{"formula": "tetragonal C₄WZr₄", "sg": "I4/m", "xc": "r²SCAN", "formation energy [eV/atom]": -0.76}
{"formula": "tetragonal GeTi₂(101) surface", "sg": "I4/mcm", "xc": "r²SCAN", "work function [eV]": 3.65}
{"formula": "Ta2V2C3", "sg": "C2/m", "case": "(31-1) surface", "xc": "r²SCAN", "work function [eV]": 3.93}
{"formula": "orthorhombic CoGe₈Sc₄", "sg": "Pmm2", "xc": "r²SCAN", "formation energy [eV/atom]": -0.54}
{"formula": "rhombohedral ordered Hg₀.₅Cd₀.₅Se₀.₅S₀.₅(112̄0) surface", "sg": "R3m", "xc": "r²SCAN", "ionization energy [eV]": 5.75}
{"formula": "triclinic mercury(II) tellurite", "sg": "P1̄", "xc": "r²SCAN", "bulk modulus [GPa]": 32}
{"formula": "chalcopyrite copper gallium disulfide", "xc": "derived from VASP (r2SCAN) and from the RPA on formation and cohesion (on r2SCAN's orbitals)", "excess of the RPA's formation energy over the functional's [eV per atom]": -0.027}
{"formula": "MnCuAl2", "sg": "P4/mmm", "case": "no spin", "xc": "r²SCAN", "formation energy [eV/atom]": -0.10}